formula & symmetry & system & method & remark & result \\
\hline
zinc-blende Si$_{0.5}$Ge$_{0.5}$ & - & +1% biaxial strain in the (111) plane & DFT-PBEsol & - & E(ε) − E(0) 2.521 meV per atom; average of the two in-plane principal stresses (tension taken as positive) 1.869 GPa \\
MgSe (magnesium selenide) & P4$_2$/mnm, #136 & +1.6% biaxial strain in the (100) plane, other dimensions held & PBEsol+D4 & - & E(ε) − E(0) 4.281 meV per atom; average of the two in-plane principal stresses (tension taken as positive) 1.571 GPa \\
GaAlP2 & P-4m2 & -2.4% biaxial strain in the (110) plane & DFT (r2SCAN) & - & E(ε) − E(0) 11.54 meV per atom; average of the two in-plane principal stresses (tension taken as positive) -3.795 GPa \\
B1 magnesium monoxide & - & +3.6% biaxial strain in the (110) plane, other dimensions held & DFT (r2SCAN) & - & E(ε) − E(0) 29.26 meV per atom; average of the two in-plane principal stresses (tension taken as positive) 13.54 GPa \\
RhAsSe & P2$_1$3, #198 & +0.75% biaxial strain in the (111) plane & PET-OMAD-S (machine-learned potential) & - & E(ε) − E(0) 1.458 meV per atom; average of the two in-plane principal stresses (tension taken as positive) 1.742 GPa \\
MgPtPd$_2$ & P4/mmm, #123 & -2% biaxial strain in the (001) plane & HSE12s & doubtful & E(ε) − E(0) 5.229 meV per atom \\
YFI$_2$ & P6$_3$/mmc, #194 & -1.5% biaxial strain in the (11-20) plane & r2SCAN+D3(BJ)-ATM & - & E(ε) − E(0) 2.187 meV per atom; average of the two in-plane principal stresses (tension taken as positive) -0.858 GPa \\
ordered Ge$_{0.25}$Si$_{0.75}$ & Cmcm, #63 & -1.5% biaxial strain in the (001) plane & DFT (LDA) & - & E(ε) − E(0) 5.916 meV per atom; average of the two in-plane principal stresses (tension taken as positive) -3.120 GPa \\
Ba2Nb2O7 & C2/m & +3% uniaxial strain along [010], other dimensions held & DFT (LDA) & - & E(ε) − E(0) 3.647 meV per atom; uniaxial normal stress (compression negative) 2.020 GPa \\
GaAl$_2$P$_3$ & I$\bar{4}$m2, #119 & +2.4% uniaxial strain along [001], other dimensions held & GFN1-xTB (tight binding) & - & E(ε) − E(0) 3.936 meV per atom; uniaxial normal stress (compression negative) 2.399 GPa \\
Sn$_3$Ge$_8$Pb & P3m1, #156 & -0.75% biaxial strain in the (11-20) plane & DFT-PBEsol & - & E(ε) − E(0) 0.540 meV per atom; average of the two in-plane principal stresses (tension taken as positive) -0.563 GPa \\
Na$_2$PbCdCl$_6$ & R3, #146 & +1.5% uniaxial strain along [1-100] & SevenNet-l3i5 (machine-learned potential) & - & E(ε) − E(0) 0.397 meV per atom; uniaxial normal stress (compression negative) 0.305 GPa \\
Sc$_3$Pd$_2$Ni & P4/mmm, #123 & -3% uniaxial strain along [110], other dimensions held & MACE-MPA-0 (machine-learned potential) & - & E(ε) − E(0) 8.030 meV per atom; uniaxial normal stress (compression negative) -5.056 GPa \\
Ag$_2$CdGeTe$_2$Se$_2$ & C2, #5 & -1.5% biaxial strain in the (100) plane & DFT-PBEsol & - & E(ε) − E(0) 1.673 meV per atom; average of the two in-plane principal stresses (tension taken as positive) -0.635 GPa \\
AlN & F-43m & -1.5% biaxial strain in the (001) plane & PET-OMat-S (machine-learned potential) & - & E(ε) − E(0) 4.450 meV per atom; average of the two in-plane principal stresses (tension taken as positive) -4.597 GPa \\
monoclinic HgBeZn2S2Se2 & P2 & +4.5% shear, axes [001] and [010] & DFT (r2SCAN) & - & E(ε) − E(0) 5.141 meV per atom; shear stress 1.741 GPa \\
Mg3BN3 & P4/mmm & +2% biaxial strain in the (001) plane & DFT (LDA) & - & E(ε) − E(0) 7.475 meV per atom; average of the two in-plane principal stresses (tension taken as positive) 5.388 GPa \\
Ag$_2$Al$_2$SSe$_3$ & C2, #5 & +1.2% uniaxial strain along [100] & DFT (r2SCAN) & - & E(ε) − E(0) 0.460 meV per atom; uniaxial normal stress (compression negative) 0.535 GPa \\
AlBN$_2$ & Pmc2$_1$, #26 & -3.6% biaxial strain in the (100) plane & optPBE-vdW & - & E(ε) − E(0) 44.64 meV per atom; average of the two in-plane principal stresses (tension taken as positive) -24.50 GPa \\
Ag$_2$Ga$_2$S$_3$Te & C2, #5 & +1.5% biaxial strain in the (010) plane & PET-OMat-S (machine-learned potential) & - & E(ε) − E(0) 1.999 meV per atom; average of the two in-plane principal stresses (tension taken as positive) 0.862 GPa \\
TiAlO3 & R-3 & +0.5% biaxial strain in the (0001) plane & MACE-MPA-0 (machine-learned potential) & - & E(ε) − E(0) 0.588 meV per atom; average of the two in-plane principal stresses (tension taken as positive) 1.928 GPa \\
geikielite (MgTiO3) & R-3 & -4.5% uniaxial strain along [0001] & vdW-DF-cx & - & E(ε) − E(0) 15.33 meV per atom; uniaxial normal stress (compression negative) -10.26 GPa \\
alpha-quartz GeO2 & P3121 & +1.6% uniaxial strain along [1-100], other dimensions held & rigid-ion Morse (force field) & - & E(ε) − E(0) 0.688 meV per atom; uniaxial normal stress (compression negative) 0.863 GPa \\
In$_5$NP$_3$As & Imm2, #44 & -1% uniaxial strain along [100] & r2SCAN+D3(BJ) & - & E(ε) − E(0) 0.718 meV per atom; uniaxial normal stress (compression negative) -0.983 GPa \\
wurtzite beryllium selenide & - & +3% biaxial strain in the (11-20) plane & WC & - & E(ε) − E(0) 15.76 meV per atom; average of the two in-plane principal stresses (tension taken as positive) 4.965 GPa \\
Cu3Au-type Mn$_3$Ge & - & +2% biaxial strain in the (001) plane, other dimensions held & LAK & doubtful & E(ε) − E(0) 4.431 meV per atom; average of the two in-plane principal stresses (tension taken as positive) 2.527 GPa \\
Se$_4$O$_9$ & R$\bar{3}$, #148 & -3% biaxial strain in the (0001) plane, other dimensions held & r2SCAN+D3(BJ) & - & E(ε) − E(0) 9.235 meV per atom; average of the two in-plane principal stresses (tension taken as positive) -4.915 GPa \\
PtN$_2$ (platinum dinitride) & Pa$\bar{3}$, #205 & +1.6% biaxial strain in the (001) plane & DFT-PBEsol & - & E(ε) − E(0) 11.85 meV per atom; average of the two in-plane principal stresses (tension taken as positive) 12.33 GPa \\
RbY$_2$InS$_4$ & P$\bar{6}$m2, #187 & -1% biaxial strain in the (11-20) plane & DFT-PBEsol & - & E(ε) − E(0) 1.516 meV per atom; average of the two in-plane principal stresses (tension taken as positive) -0.961 GPa \\
SrMg$_2$N$_2$ & P$\bar{3}$m1, #164 & -1% biaxial strain in the (0001) plane & vdW-DF & - & E(ε) − E(0) 1.744 meV per atom; average of the two in-plane principal stresses (tension taken as positive) -1.904 GPa \\
In$_5$NP$_4$ & R3m, #160 & -1.5% uniaxial strain along [0001] & SevenNet-0 (machine-learned potential) & - & E(ε) − E(0) 1.447 meV per atom; uniaxial normal stress (compression negative) -1.306 GPa \\
LaSe$_2$ (lanthanum diselenide) & Immm, #71 & +2.25% biaxial strain in the (010) plane & r2SCAN+D3(BJ)-ATM & - & E(ε) − E(0) 7.811 meV per atom; average of the two in-plane principal stresses (tension taken as positive) 1.836 GPa \\